First-principles data

Formula; Space group; Case; Method; Remark; Formation energy [eV]
Al8N7P; Cm; neutral Al vacancy (site 2 of 8), 32-atom cell, from the pure elements; r2SCAN+D4; doubtful: it includes the strain energy of another functional's geometry; 5.04